Computed values

Compound	Case	Method	Result
α-cristobalite SiO2(101) slab terminated by 4.9 single Si–OH groups per nm² of surface	etch step (*O)Si(OH)3 + H2O(g) + NH3(g) → *OH + NH3(g) + Si(OH)4(g) (H2O breaking the last Si-O back bond, with NH3 as the proton's relay; once the site has reacted with 2 H2O), supercell cross-section 1.63 nm²	r2SCAN+rVV10	zero-point correction to the activation barrier (from the adsorbed state) -0.04 eV; zero-point correction to the transition-state energy (relative to the separated reactants) 0.17 eV; zero-point correction to the co-adsorption energy of both molecules before reaction 0.20 eV; zero-point correction to the reaction energy (from the separated reactants to the separated products) -0.02 eV
Si(100)-2×1 with the dangling bond of every dimer atom saturated by one H	etch step (*Si)2(*SiH)CF + HF(g) → (*Si)(*SiH)CHF + *SiF (HF breaking the C-Si back bond; C in place of the reacting Si atom), supercell cross-section 1.18 nm²	r2SCAN+rVV10	zero-point correction to the activation barrier (from the adsorbed state) -0.12 eV; zero-point correction to the transition-state energy (relative to the separated reactants) -0.05 eV; zero-point correction to the adsorption energy before reaction 0.07 eV; zero-point correction to the reaction energy (from the separated reactants to the product) 0.14 eV